DFT results

rev-vdW-DF2 predicts that OH/NiAl(100) adlayer system with Al termination (1.0 nm² of surface per periodic cell) (remark: not checked against measurements) has a mean energy of formation per adsorbate from H2O(g) and H2(g) at 1.0 per nm² of -1.89 eV, a mean energy of formation per adsorbate from H2O(g) and H2(g) at 4.0 per nm² of -1.92 eV, a mean energy of formation per adsorbate from H2O(g) and H2(g) at 6.0 per nm² of -1.90 eV, a mean energy of formation per adsorbate from H2O(g) and H2(g) at 8.0 per nm² of -1.82 eV, a mean energy of formation per adsorbate from H2O(g) and H2(g) at 10.0 per nm² of -1.79 eV and a mean energy of formation per adsorbate from H2O(g) and H2(g) at 12.1 per nm² of -1.78 eV.
rev-vdW-DF2 predicts that an adsorbed Al(CH3) layer on ZrAl3(110) (D0₂₃ structure, Al-terminated) (1.47 nm² of surface per periodic cell) (remark: not checked against measurements) has an average formation energy per adsorbate at a coverage of 10.9 nm⁻², relative to bulk Al and gas-phase CH4 and H2 of 0.51 eV.
r2SCAN+rVV10//rev-vdW-DF2 gives NH adlayer on the Ir(100) surface (1.19 nm² of surface per periodic cell) (remark: lies above a mixture of thinner and denser layers in rev-vdW-DF2) a mean energy of formation per adsorbate from NH3(g) and H2(g) at 11.8 per nm² of 0.32 eV.
r2SCAN+rVV10//rev-vdW-DF2 gives C5H4Et adsorbed on Rh(100) (1.82 nm² of surface per periodic cell) (remark: not checked against measurements; a forced packing, past saturation; lies above a mixture of thinner and denser layers in rev-vdW-DF2) a mean energy of formation per adsorbate from CH4(g) and H2(g) at 3.3 per nm² of 5.64 eV.